Calculated properties

Cl$_{6}$CrCs$_{2}$Rb (Fm-3m, #225) by r²SCAN+U+rVV10 → average QTAIM charge of Cs 0.89 e, average QTAIM charge of Rb 0.85 e, average QTAIM charge of Cr 1.68 e, average QTAIM charge of Cl -0.72 e